Calculated properties

| compound | space group | functional | result |
|---|---|---|---|
| SCl$_{2}$ (sulfur dichloride) | P2$_{1}$2$_{1}$2$_{1}$, no. 19 | r2SCAN+SOC | spin splitting ΔE$_{VB}$ 0.00 meV; SOC-induced conduction-band spin splitting 0.00 meV |
| AsS$_{6}$Y$_{3}$ | Cmc2$_{1}$, no. 36 | r2SCAN+SOC | spin splitting ΔE$_{VB}$ 0.00 meV; SOC-induced conduction-band spin splitting 72 meV |
| TlHIBr | R3m | r2SCAN+SOC | spin splitting ΔE$_{VB}$ 260 meV; SOC-induced conduction-band spin splitting 7 meV; conduction-band spin-splitting coefficient α 0.21 eV Å |
| Rb$_{2}$Se$_{3}$TeY$_{2}$ | P3m1, no. 156 | r2SCAN+SOC | spin splitting ΔE$_{VB}$ 0.00 meV; SOC-induced conduction-band spin splitting 0.00 meV |